First-principles data

crystal; symmetry; functional; result
YMgNi4Sn2; R-3m; r²SCAN; "unscreened plasma energy of free electrons 5.15 eV; least unscreened plasma energy over polarisations 4.48 eV; lowest plasmon 14.47 eV; plasmonic quality −ε1/ε2 at 633 nm 0.39; sunlight absorbed by an opaque piece 39 %; daylight through a 10 nm film 38 %"
AgAu4Sn; C2/m; r²SCAN; "unscreened plasma energy of free electrons 7.02 eV; least unscreened plasma energy over polarisations 6.47 eV; plasmonic quality −ε1/ε2 at 633 nm 1.2; sunlight absorbed by an opaque piece 23 %; daylight through a 10 nm film 27 %; width of hyperbolic range 0.00 eV"
YPtAu2; Cmcm; r²SCAN; "unscreened plasma energy of free electrons 4.26 eV; least unscreened plasma energy over polarisations 2.83 eV; sunlight absorbed by an opaque piece 41 %; daylight through a 10 nm film 25 %; width of hyperbolic range 0.00 eV; mean interband ε2 from 800 to 2500 nm 34"
LaGaSi; P63/mmc; r²SCAN; "unscreened plasma energy of free electrons 3.06 eV; least unscreened plasma energy over polarisations 2.58 eV; lowest plasmon 13.99 eV; plasmonic quality −ε1/ε2 at 633 nm 0.05; sunlight absorbed by an opaque piece 44 %; daylight through a 10 nm film 32 %"
BaCa2YPt; P4/mmm; r²SCAN; "unscreened plasma energy of free electrons 2.40 eV; least unscreened plasma energy over polarisations 2.28 eV; lowest plasmon 7.69 eV; plasmonic quality −ε1/ε2 at 633 nm 0.19; sunlight absorbed by an opaque piece 46 %; daylight through a 10 nm film 39 %"
Mo6AlSi; Pm-3; r²SCAN; "unscreened plasma energy of free electrons 5.13 eV; lowest plasmon 21.86 eV; sunlight absorbed by an opaque piece 38 %; daylight through a 10 nm film 13 %; mean interband ε2 from 800 to 2500 nm 45"
Pt9Zn2Sn; P4/mmm; r²SCAN; "unscreened plasma energy of free electrons 4.49 eV; least unscreened plasma energy over polarisations 3.69 eV; lowest plasmon 21.36 eV; sunlight absorbed by an opaque piece 37 %; daylight through a 10 nm film 12 %; width of hyperbolic range 0.00 eV"
B11 ZrAg; P4/nmm; r²SCAN; "unscreened plasma energy of free electrons 4.18 eV; least unscreened plasma energy over polarisations 3.76 eV; lowest plasmon 11.31 eV; plasmonic quality −ε1/ε2 at 633 nm 0.17; sunlight absorbed by an opaque piece 39 %; daylight through a 10 nm film 18 %"